Computed values

* CO$_2$ on Si-terminated tetragonal MoSi$_2$(112) with 9.7 CO nm⁻² preadsorbed, slab area 1.24 × 10⁻¹⁴ cm² per cell: rev-vdW-DF2 (remark: the surface itself rearranges; the layer rearranges into a higher form than its reference, and a lower one may exist; an adsorbed state may be short-lived; the layer has a lower arrangement that the search missed; may include a further rebuilding of the surface) shortest C–Si bond length between adsorbate and surface 1.99 Å, shortest O–Si bond length between adsorbate and surface 1.73 Å, maximum O-C bond length within the adsorbate 1.38 Å
* CH$_3$C(O)CHCCH$_2$ adsorbate on the Si-terminated (011) surface of PtSi (axis setting b < a < c) precovered with 15.8 Si atoms per nm², slab area 1.58 × 10⁻¹⁴ cm² per cell: rev-vdW-DF2 (remark: the surface itself rearranges; the search may have missed a lower arrangement of the layer) shortest C–Si bond length between adsorbate and surface 1.90 Å, shortest O–Si bond length between adsorbate and surface 1.71 Å, maximum C–C bond distance in the adsorbate 1.56 Å, C–O bond distance in the adsorbate 1.38 Å
* CH$_3$ on the Si-terminated (10$\bar{1}$2) surface of NbSi$_2$ precovered with 3.9 Cl/nm², slab area 1.53 × 10⁻¹⁴ cm² per cell: rev-vdW-DF2 shortest C–Si bond length between adsorbate and surface 1.91 Å, C–H bond distance in the adsorbate 1.10 Å